compound & space group & case & functional & d_min(Co–Co) at peak stress (neighbor pairs of the unstrained lattice) [Å] & largest separation of initially neighboring cobalt atoms at the highest stress reached [Å] \\
\hline
Co & P63/mmc & under a constant hydrostatic pressure of 8 GPa, in shear on (0001) along [1-100], other stresses relaxed, stress and strain counted from the hydrostatic state & PBEsol & 2.35 & 2.59 \\